Calculated properties

EAM (force field) gives Au5Pd7 (space group C2/m) a bulk modulus of 176 GPa.
r²SCAN gives SnCs2Cl3Br(100) surface (space group I4mm) (film thickness 8.2 Å) an ionization potential of 4.8 eV.
r2SCAN+SOC gives a neutral Mg monovacancy (V_Mg) in SnCuAu4Mg2 (space group R-3m) (32-atom host supercell) a density of states within about 0.4 eV of the Fermi level of 0.291 states/eV per atom.
HSE gives PdNb2(100) surface (space group Fmmm) (film thickness 7.2 Å) a computed band gap of 0.0 eV.